Simulation summary

Task: estimate the HSE06 result for a C dangling bond (backed by three Si) near the interface of SiO2 on the polar faces of 4H-SiC (model 3) (0.9 Å into the 4H-SiC from interface 2, the C face, (000-1), of 4H-SiC against SiO2) (remark: one site in one model; shallow levels aren't counted).
Answer: equilibrium charge state for EF = E_VBM of 4H-SiC 0.00 e and thermodynamically stable charge state with the Fermi level at the 4H-SiC CBM -1 e